SbN2Te2 (space group C2/m)
functional: r2SCAN+rVV10
interband ε2 (3 eV): 14
interband ε2 (5 eV): 5.8

Ga2Zn2La2Sr (space group R-3m)
functional: r2SCAN meta-GGA
interband ε2 (0.5 eV): 23
interband ε2 (0.75 eV): 44
interband ε2 (1 eV): 34
interband ε2 (1.25 eV): 28
interband ε2 (1.5 eV): 28
interband ε2 (2 eV): 38

Zr5Ge2Te2 (space group Cmce)
functional: r2SCAN meta-GGA
interband ε2 (3 eV): 11
interband ε2 (5 eV): 10

Ag4Au (space group C2/m)
functional: r2SCAN meta-GGA
interband ε2 (3 eV): 2.0
interband ε2 (5 eV): 4.2

Zn16AgY2 (space group R3m)
functional: r2SCAN meta-GGA
interband ε2 (0.5 eV): 129
interband ε2 (0.75 eV): 64
interband ε2 (1 eV): 38
interband ε2 (1.25 eV): 29
interband ε2 (1.5 eV): 27
interband ε2 (2 eV): 24

AlPt3Hf (space group C2/m)
functional: r2SCAN meta-GGA
interband ε2 (0.5 eV): 44
interband ε2 (0.75 eV): 36
interband ε2 (1 eV): 33
interband ε2 (1.25 eV): 27
interband ε2 (1.5 eV): 24
interband ε2 (2 eV): 19

ZrCu2Te3 (space group C2/m)
functional: r2SCAN+rVV10
interband ε2 (3 eV): 9.5
interband ε2 (5 eV): 9.3

Mo2VNb (space group Fm-3m)
functional: r2SCAN meta-GGA
interband ε2 (3 eV): 20
interband ε2 (5 eV): 16

AlMg3Sr (space group P21/m)
functional: r2SCAN meta-GGA
interband ε2 (0.5 eV): 72
interband ε2 (0.75 eV): 49
interband ε2 (1 eV): 33
interband ε2 (1.25 eV): 26
interband ε2 (1.5 eV): 26
interband ε2 (2 eV): 25

Sc4Ni3Rh (space group Pmmm)
functional: r2SCAN meta-GGA
interband ε2 (0.5 eV): 40
interband ε2 (0.75 eV): 33
interband ε2 (1 eV): 18
interband ε2 (1.25 eV): 11
interband ε2 (1.5 eV): 8.9
interband ε2 (2 eV): 6.9

Ag2Te (silver telluride) (space group P4212)
functional: r2SCAN+rVV10
interband ε2 (3 eV): 21
interband ε2 (5 eV): 6.4

AgAu8Ge2 (space group C2/m)
functional: r2SCAN meta-GGA
interband ε2 (0.5 eV): 117
interband ε2 (0.75 eV): 77
interband ε2 (1 eV): 56
interband ε2 (1.25 eV): 37
interband ε2 (1.5 eV): 29
interband ε2 (2 eV): 15